According to PBE0-1/3+SOC, BGaNP (Pmc2$_{1}$) has a computed widest gap near the Fermi level of 2.588 eV and a computed gap between filled and empty levels of 2.588 eV.
At the HSE06 level, a sulfur dopant on an arsenic site (S$_{As}$) in AsP$_{3}$Si$_{2}$Zn$_{2}$ (C2) (1/4 substitution) shows a computed widest gap near the Fermi level of 1.710 eV and a computed gap between filled and empty levels of 0.000 eV.